Calculations on a neutral Pt vacancy (site 4 of 4) in Pt9Sc2Zn [P4/mmm, tetragonal] (24-atom cell) with optB88-vdW yield a density of electronic states g(E) within roughly 0.4 eV on either side of the Fermi level of 0.668 states/eV per atom.
With PBEsol+SOC, we obtain for body-centered cubic gold a density of electronic states g(E) within roughly 0.4 eV on either side of the Fermi level of 0.298 states/eV per atom.
Calculations on PdSe6Ta2 [C2/m, monoclinic] with HISS yield a density of electronic states g(E) within roughly 0.4 eV on either side of the Fermi level of 0.096 states/eV per atom.
Calculations on ordered Ta0.5Nb0.5Se4 [P422, tetragonal] with r²SCAN yield a density of electronic states g(E) within roughly 0.4 eV on either side of the Fermi level of 0.250 states/eV per atom.
Calculations on a neutral Nb vacancy (site 2 of 2) in ordered Hf0.5Ti0.5NbO4 [Pmm2, orthorhombic] (24-atom cell) with GGA-PBEsol yield a density of electronic states g(E) within roughly 0.4 eV on either side of the Fermi level of 0.487 states/eV per atom.
Calculations on L12 Rh3Ta with MS1 yield a density of electronic states g(E) within roughly 0.4 eV on either side of the Fermi level of 0.459 states/eV per atom.
With TM, we obtain for Y8GaSe4S3 [R-3m] a density of electronic states g(E) within roughly 0.4 eV on either side of the Fermi level of 0.360 states/eV per atom.
Calculations on a neutral Ag vacancy in Pt5Ag [P4/mmm] (24-atom cell) with MS0 yield a density of electronic states g(E) within roughly 0.4 eV on either side of the Fermi level of 1.274 states/eV per atom.
With r2SCAN+SOC, we obtain for a Mo atom occupying a Ta lattice site in C4TaWZr2 [P2/m, monoclinic] (1 in 4) a density of electronic states g(E) within roughly 0.4 eV on either side of the Fermi level of 0.296 states/eV per atom.
With GGA-PBEsol, we obtain for Ir2RhVY2 [C2/m, monoclinic] a density of electronic states g(E) within roughly 0.4 eV on either side of the Fermi level of 0.612 states/eV per atom and an excess enthalpy over a mechanical mixture of R-3m Y2VIr3 and R-3m Y2VRh3 of -4.461 meV/atom.
With GGA-PBEsol, we obtain for neutral antisite Al on the Y sublattice in Al8NiY2 [P4/mmm, tetragonal] (33-atom cell) a density of electronic states g(E) within roughly 0.4 eV on either side of the Fermi level of 0.343 states/eV per atom.
Calculations on AlGeTa6 [Pm-3, cubic] with SCAN+rVV10 yield a density of electronic states g(E) within roughly 0.4 eV on either side of the Fermi level of 0.985 states/eV per atom.
Calculations on V substituting for Ge in Hf3Ge2 [P4/mbm] (1 in 12) with optB86b-vdW yield a density of electronic states g(E) within roughly 0.4 eV on either side of the Fermi level of 0.688 states/eV per atom.
With r²SCAN, we obtain for a neutral C vacancy in CHf6N5 [R-3, rhombohedral] (48-atom cell) a density of electronic states g(E) within roughly 0.4 eV on either side of the Fermi level of 0.248 states/eV per atom.
Calculations on neutral antisite P on the Cr sublattice in CrPPd5 [P4/mmm, tetragonal] (28-atom cell) with LDA yield a density of electronic states g(E) within roughly 0.4 eV on either side of the Fermi level of 0.622 states/eV per atom, a spin polarization P close to the Fermi level of 61.08 %, a cell spin magnetic moment of 10.67 μ_B and a largest local magnetic moment (spin contribution) of 3.145 μ_B.
Calculations on a Si atom occupying an Al lattice site (site 4 of 7) in AgAl7Pt5Ru2 [Cm, monoclinic] (1 in 21) with OFR2 (remark: doubtful: the cells may differ in a second way, such as a distortion that only some of them made, so their differences needn't come from the stated change) yield a density of electronic states g(E) within roughly 0.4 eV on either side of the Fermi level of 0.512 states/eV per atom.